Computed values

## FeAl3Si2 (space group I4cm, tetragonal)
DFT (LDA) results
average DOS within approximately ±0.4 eV of the Fermi level: 0.233 states/eV per atom

## Ca3Ni2Zn2Sb4 (space group P-3m1, trigonal), Al-on-Zn substitution, 1 out of 6
DFT (LDA) results
average DOS within approximately ±0.4 eV of the Fermi level: 0.479 states/eV per atom